Within MACE-MPA-0 (machine-learned potential), monoclinic Cs2O6BrCl (Cm) is found to have a formation energy of -0.90 eV per atom.

rhombohedral GaInAsSb (R3m) was studied in DFT-PBEsol, where its formation energy equals -0.10 eV per atom.

ZrTi2N3 (I4/mmm) was studied in DFT (LDA) (remark: doubtful: it includes the strain energy of another functional's geometry), where its formation energy equals -2.19 eV per atom.

rhombohedral ScInAlGaO6 (R3) was studied in MACE-MPA-0 (machine-learned potential), where its formation energy equals -2.60 eV per atom.

CoCu (P-6m2) was studied in SevenNet-0 (machine-learned potential), where its formation energy equals 0.14 eV per atom.

Within DFT-PBE, SnCO4 (I-4) is found to have a formation energy of -1.20 eV per atom.

Cd2AsCl (R3m) was studied in DFT-PBEsol, where its formation energy equals -0.33 eV per atom.

Within PBE+D3(BJ), monoclinic Bi4InSbTe9 (Cm) is found to have a formation energy of -0.21 eV per atom.

TaSe4 (P4/mcc) was studied in PET-MAD-S 1.6 (machine-learned potential), where its formation energy equals -0.57 eV per atom.

GaB3Sb2P2 (Cmm2) was studied in WC, where its formation energy equals 0.18 eV per atom.

TiPtSi (Pnma) was studied in PW91 (remark: doubtful: it includes the strain energy of another functional's geometry), where its formation energy equals -0.96 eV per atom.

Within PET-OMat-S+D3(BJ) (machine-learned potential), a sheet of HfSSe (Cm) (1 layer) is found to have a formation energy of -1.42 eV per atom.

Within DFT-PBEsol, monoclinic Zr3NbW2N6 (Cm) is found to have a formation energy of -1.12 eV per atom.

ScInO3 (R32) was studied in DFT-PBEsol (remark: doubtful: it includes the strain energy of another functional's geometry), where its formation energy equals -2.59 eV per atom.

An isolated sheet of Ta3CrSe8 was studied in PW91 (remark: doubtful: it includes the strain energy of another functional's geometry), where its formation energy equals -0.71 eV per atom.

CrNbO4 (I-4m2) was studied in AM05 (remark: doubtful: it includes the strain energy of another functional's geometry), where its formation energy equals -2.29 eV per atom.

tetragonal Zr3Ga2 (P4/mbm) was studied in RPBE (remark: doubtful: it includes the strain energy of another functional's geometry), where its formation energy equals -0.50 eV per atom.

Within DFT-PBE, orthorhombic TiTaAl4 (Amm2) is found to have a formation energy of -0.30 eV per atom.

Within DFT (LDA), a sheet of Sb2Se2Te (R3m) (1 layer) (remark: doubtful: it includes the strain energy of another functional's geometry) is found to have a formation energy of -0.15 eV per atom.

hexagonal SiSn (P6_3mc) was studied in MS2 (remark: doubtful: it includes the strain energy of another functional's geometry), where its formation energy equals 0.21 eV per atom.

tetragonal WGeSi (I4mm) was studied in rSCAN (remark: doubtful: it includes the strain energy of another functional's geometry), where its formation energy equals -0.07 eV per atom.

Within PBE+D3(BJ), CdI2-type magnesium iodide (P-3m1) is found to have a formation energy of -1.39 eV per atom. As measured, MgI2 (P-3m1) has a formation enthalpy of -364 kJ/mol (298 K).

tetragonal CdNi2O4 (I4_1/amd) was studied in DFT-PBE, where its formation energy equals -0.85 eV per atom.

An isolated sheet of monoclinic GeBiSbTe4 (P2/m) (1-layer slab) was studied in SevenNet-0 (machine-learned potential) (remark: doubtful: it includes the strain energy of another functional's geometry), where its formation energy equals -0.19 eV per atom.